DFT results

| Formula | Space group | System | Functional | Average distance between Hf and its 7 nearest neighbours [angstrom] |
|---|---|---|---|---|
| ZrHf2PdSi4 | Pm | - | DFT-PBEsol | 2.726 |
| ordered Hf0.25Zr0.25Ti0.5Si | #2 | superlattice, 2/2 stacking | DFT (r2SCAN) | 2.716 |